[DD-r2SCAN] β-Si3N4, S_N, N site with 3 Si ligands, mean bond length 1.73 Å, net spin moment 1 μB when the charge is 0 and 0 μB when it is -1 (remark: one charge is never the lowest (negative U); such values missed their lab check): luminescence band width at 0 K for capture of an electron by the defect with charge 0 = 0.66 eV, emission linewidth at 0 K for hole capture by the -1 charge state = 0.64 eV
[r2SCAN+rVV10] P21/c Hf0.5Zr0.5O2 with 6.25% of the cations replaced by Sc, charge-balanced by O vacancies at 1.56% site concentration, in-plane lattice fixed to the polar phase's (001) plane at +2% biaxial strain, most stable orientation of this phase, one Hf15Zr15Sc2O63 special quasirandom structure (remark: not checked against measurements): film energy relative to the polar orthorhombic phase (Pca2_1) film = -71.5 meV per formula unit
[ωB97M-V/SMD//B3LYP-D4 with 12 explicit outer waters] aqueous [SiO(C3H4O3)(OH)2]²⁻, tetrahedral, singlet, ligand bound by 1 alcohol O; ligand, in any protonation state: L-lactate: total IAO charge on the outer water molecules = -0.62 e
[HSE06] vacancy of S beside a vacancy of S in the same plane in free-standing monolayer MoSSe (Janus 2H) (remark: the same atoms are lower as another defect; not checked against measurements): neutral-defect formation energy with μ_S from α-S = 6.25 eV